DFT results

## BaTiO3 [Amm2], +3% shear strain between [010] and [100]
DFT-r2SCAN results
total energy per atom referenced to zero strain: 4.533 meV/atom
tangential stress: 3.717 GPa

## AlGa2P3 [Cm, no. 8], ε_biax = -1% in the (010) plane
GFN1-xTB (tight binding) results
total energy per atom referenced to zero strain: 1.972 meV/atom
average in-plane stress (tensile positive): -1.446 GPa

## wurtzite indium antimonide, uniaxially strained by +1.2% along [0001]
MS-PBEl results
total energy per atom referenced to zero strain: 1.118 meV/atom
uniaxial stress (tension positive): 0.921 GPa

## B2 AlIr [Pm-3m, no. 221], uniaxially strained by +1% along [110]
DFT (LDA) results
total energy per atom referenced to zero strain: 1.489 meV/atom
uniaxial stress (tension positive): 3.355 GPa

## InSiTe3 [P-31m, no. 162], ε_biax = +1% in the (0001) plane
SevenNet-l3i5+D3(BJ) (machine-learned potential) results
total energy per atom referenced to zero strain: 1.385 meV/atom
average in-plane stress (tensile positive): 0.715 GPa

## NiW4 [I4/m, no. 87], ε_biax = -3% in the (001) plane
MACE-MPA-0 (machine-learned potential) results
total energy per atom referenced to zero strain: 18.63 meV/atom
average in-plane stress (tensile positive): -6.120 GPa

## Cu3Ti2 [I4/mmm, no. 139], ε_biax = -1% in the (001) plane
SevenNet-l3i5 (machine-learned potential) results
total energy per atom referenced to zero strain: 0.912 meV/atom
average in-plane stress (tensile positive): -1.032 GPa

## Be2Hg2SeTe3 [P3m1, no. 156], (10-10) plane strained biaxially by +2.4%, remaining dimensions unchanged
PET-OMAD-S (machine-learned potential) results
total energy per atom referenced to zero strain: 11.22 meV/atom
average in-plane stress (tensile positive): 2.672 GPa

## hafnon (hafnium silicate), +1% uniaxial deformation along [001], cell otherwise fixed
DFT-PBEsol results
total energy per atom referenced to zero strain: 1.511 meV/atom
uniaxial stress (tension positive): 4.744 GPa

## PbGe7SeTe7 [Cm, no. 8], uniaxially strained by -1.5% along [100]
SevenNet-0 (machine-learned potential) results
total energy per atom referenced to zero strain: 0.331 meV/atom
uniaxial stress (tension positive): -0.255 GPa

## Ca2AsI [P3m1, no. 156], under +2.25% shear between [0001] and [1-100]
DFT-PBEsol results
total energy per atom referenced to zero strain: -0.105 meV/atom
tangential stress: -0.043 GPa

## MgCaGe [P-62m, no. 189], uniaxially strained by +1.6% along [0001]
DFT-PBEsol results
total energy per atom referenced to zero strain: 1.566 meV/atom
uniaxial stress (tension positive): 1.451 GPa